Computed values

A (110) film of NiZn (about 8 Å thick, with Hg for the outermost Zn) was studied in BLYP, where its electronic DOS in a window of about ±0.2 eV centered on the Fermi energy equals 0.566 states/eV per atom.
trigonal GeSn [P3m1] was studied in DFT (LDA), where its electronic DOS in a window of about ±0.2 eV centered on the Fermi energy equals 0.150 states/eV per atom.
Within DFT-PBE, In2Ga2P3As [Cmm2] is found to have a unit-cell edge length a of 8.150 Å, a length of lattice vector b of 8.178 Å, a unit-cell parameter c of 5.823 Å, a mass density of 4.595 g cm⁻³, an average nearest-neighbor distance ⟨d_NN⟩ of 2.466 Å and an average distance from Ga to its 4 nearest neighbors of 2.440 Å.
V_Si^0 (site 2 of 7) in monoclinic Ge3Si7 [Cm] (Si-rich case, periodic cell with 30 atoms) was studied in SevenNet-l3i5 (machine-learned potential), where its formation enthalpy equals 1.67 eV.
Within DFT-PBE, Mn_Cu (site 2 of 2) in tetragonal CdCu2Se4Si [I-4] (25% Mn doping) is found to have a net magnetic moment of the simulation cell (spin only) of 4.088 μB and a largest local spin magnetic moment μ_spin of 3.660 μB.
Within PBEsol+D3(BJ), an atomically thin sheet of monoclinic S3SeSn2 [Cm] (1 monolayer) is found to have a computed E_g^dir of 1.080 eV.
Within DFT (LDA), Cu_Mg (site 1 of 4) in orthorhombic GeMg4O8Si [Ima2] (on 1 of 8 sublattice sites) (remark: doubtful: it includes the strain energy of another functional's geometry) is found to have a ΔE_sub of 4.83 eV.
Within SevenNet-0 (machine-learned potential), the (100) surface of monoclinic Ge5Sn [C2/m] (d_slab = 12.5 Å, hydrogen termination) is found to have an E_surf with the bulk solid and H2 molecules as reference states of 0.046 J/m^2.
The (111) surface of PdSe2 [Pa-3] (7.2 Å film) was studied in DFT (r2SCAN), where its electronic DOS in a window of about ±0.2 eV centered on the Fermi energy equals 0.653 states/eV per atom.
Within PBE+D3(BJ), an atomically thin sheet of monoclinic GaInSe2 [Pm] (1 monolayer) is found to have a ΔH_f of -0.45 eV atom⁻¹.
hexagonal MoSSe [P-6m2] was studied in r2SCAN+D3(BJ), where its unit-cell edge length a equals 3.233 Å and its unit-cell parameter c equals 12.66 Å.
V_Ge^0 (site 2 of 4) in rhombohedral Ge4Si3Sn [R3m] (32-atom supercell) was studied in DFT-PBEsol, where its mean outward relaxation of the nearest neighbours around the defect equals -0.320 Å and its maximum host-atom displacement equals 0.697 Å.
Within DFT (r2SCAN), monoclinic GeHfN8Si2Sn2 [Pm] (remark: doubtful: it includes the strain energy of another functional's geometry) is found to have a ΔH_mix relative to GeSn3Si2N8 (Pm) and GeHf3Si2N8 (Pm) of -8.001 meV per atom.
Within DFT-PBE, FeB-type HfSi (remark: doubtful: it includes the strain energy of another functional's geometry) is found to have a ΔH_f of -0.81 eV atom⁻¹. Measurements on HfSi (Pnma) find a formation enthalpy of -142 kJ/mol (298 K).
The (11-20) surface of trigonal AlB3N4 [P3m1] (6.8 Å thin film) was studied in DFT-PBE, where its average nearest-neighbor distance ⟨d_NN⟩ equals 1.550 Å, its height difference between the highest and lowest nuclei in the film equals 6.115 Å and its shortest interatomic distance d_min equals 1.413 Å.
Within DFT (LDA), an atomically thin sheet of rhombohedral CdCl2 [R-3m] (4 layers thick) (remark: doubtful) is found to have a hole effective mass (harmonic mean over directions) of 4.584 mₑ.
Within DFT-PBE, the (0001) surface of dhcp Pd (15.8 Å thin film) is found to have an electronic DOS in a window of about ±0.2 eV centered on the Fermi energy of 2.358 states/eV per atom.
N substituting for O (site 8 of 10) in Ta3NbO10 [Pm] (10% N) was studied in DFT-PBE (remark: doubtful: the moment doesn't fit the electron count, so bands are partly filled on this k-mesh), where its net magnetic moment of the simulation cell (spin only) equals 0.667 μB and its largest local spin magnetic moment μ_spin equals 0.350 μB.
Si_Ge^0 in tetragonal C4GeSiSn2 [P-4m2] (32-atom cell, chemical potentials of the pure elements) was studied in rVV10 (remark: doubtful: it includes the strain energy of another functional's geometry), where its formation enthalpy equals -1.32 eV.
The (10-10) surface of L1₁-ordered CuPt (3.9 Å thin film) was studied in MEAM (force field), where its surface energy γ equals 1.63 J/m^2.
A slab cut parallel to the (10-10) plane of Ag (~7 Å thick, outermost Ag replaced by Al) was studied in WC (remark: doubtful), where its electronic DOS in a window of about ±0.2 eV centered on the Fermi energy equals 0.305 states/eV per atom.
Within MS2, monoclinic Pd2PtSi4Ti [Pm] is found to have an electronic DOS in a window of about ±0.4 eV centered on the Fermi energy of 0.341 states/eV per atom.
Within optB88-vdW, the (11-20) surface of rhombohedral AgAl [R-3m] (7.3 Å thin film) is found to have a vacuum work function of 4.57 eV.
Within DFT (LDA), the (10-10) surface of trigonal CdMg2O3 [P-3m1] (10.6 Å thin film) is found to have a surface energy γ of 2.64 J/m^2.